First-principles data

compound  case  theory  remark  ⁷¹Ga quadrupolar coupling constant C_Q [MHz]
amorphous InGaZnO4 of low density (5.53 g/cm³)  Ga atom (bonded to 4 O at 1.80 to 1.89 Å) (the higher in coupling of 2 such), defect-free, quenched sample 5  r2SCAN with semicore states  such values missed their lab check; a learned potential made the glass  26.8
Ga2O3 with an amorphous structure  Ga atom (bonded to 4 O; 3.67 Å from the defect) at interstitial H (charge +1; as a hydroxyl; nearest metals Ga at 2.4 Å, Ga at 2.4 Å, Ga at 2.7 Å, Ga at 2.7 Å and Ga at 2.7 Å)  HSE06 on r2SCAN geometries  such values missed their lab check; a learned potential made the glass  -19.3